{"compound": "Tl₂Cu₃NpF₁₂", "space_group": "R3̄m", "method": "r2SCAN+U+rVV10", "site-projected magnetic moment of Np [μ_B]": 2.57}
{"compound": "KEuPSe4", "space_group": "Pnma", "method": "r2SCAN+rVV10", "site-projected magnetic moment of Eu [μ_B]": 6.84}
{"compound": "TiFe2Pd6", "space_group": "Fmmm", "method": "r2SCAN", "site-projected magnetic moment of Ti [μ_B]": -0.28, "site-projected magnetic moment of Fe [μ_B]": 3.44}
{"compound": "TaNi₄", "space_group": "I4/m", "method": "r2SCAN", "site-projected magnetic moment of Ni [μ_B]": 0.09}
{"compound": "BiSnIrO₆", "space_group": "P3̄1c", "method": "r2SCAN", "site-projected magnetic moment of Ir [μ_B]": 0.79, "site-projected magnetic moment of O [μ_B]": 0.13}
{"compound": "CsTlNbCl₆", "space_group": "C2/c", "method": "r2SCAN+rVV10", "site-projected magnetic moment of Nb [μ_B]": 0.63}
{"compound": "RbPuGe₂Cl₈", "space_group": "P1̄", "method": "r2SCAN+U", "site-projected magnetic moment of Pu [μ_B]": 4.70}
{"compound": "TaMnNi₂", "space_group": "P4/mmm", "method": "r2SCAN", "site-projected magnetic moment of Ta [μ_B]": -0.47, "site-projected magnetic moment of Mn [μ_B]": 2.52, "site-projected magnetic moment of Ni [μ_B]": 0.09}
{"compound": "Cr₂VO₆", "space_group": "Pbcn", "method": "r2SCAN+U", "site-projected magnetic moment of Cr [μ_B]": 2.08, "site-projected magnetic moment of V [μ_B]": 0.16}
{"compound": "PuRh₂Au", "space_group": "P4/mmm", "method": "r2SCAN", "site-projected magnetic moment of Pu [μ_B]": 4.23, "site-projected magnetic moment of Rh [μ_B]": -0.31, "site-projected magnetic moment of Au [μ_B]": -0.03}
{"compound": "Rb₂UBr₅", "space_group": "Pnma", "method": "r2SCAN+U", "site-projected magnetic moment of U [μ_B]": 2.79}
{"compound": "ZrV6Sn6", "space_group": "P6/mmm", "method": "r2SCAN", "site-projected magnetic moment of Zr [μ_B]": -0.08}